Calculated properties

According to vdW-DF2, the (010) surface of Ca2FeReO6 in P21/c (11.1 Å film) (remark: doubtful: it includes the strain energy of another functional's geometry) has a surface energy of 0.98 J/m².

According to HSE06 hybrid DFT, a neutral platinum-on-magnesium antisite defect in Mg$_2$Pt$_3$Ga$_2$ in R$\bar{3}$m (28-site supercell, all Δμ = 0 relative to the elemental phases) (remark: doubtful: it includes the strain energy of another functional's geometry) has an energy of formation of 1.22 eV.

According to HSE06 hybrid DFT, FePd$_2$Au(110) surface in P4/mmm (3.9 Å thick layer) has a computed E$_{gap}$ of 0.00 eV.

At the PET-OMat-S (machine-learned potential) level, La$_4$Cu$_4$As$_3$P in Imm2 shows a G$_{Hill}$ of 58.06 GPa, an E$_{Hill}$ of 142.6 GPa, a Γ-point frequency of the computational cell's topmost phonon branch of 306.7 cm-1, an excess enthalpy over a mechanical mixture of P63/mmc LaCuP and P63/mmc LaCuAs of 2.419 meV/atom, a VRH Poisson's ratio of 0.228 and a v$_L$ (polycrystal) of 4.873 km/s.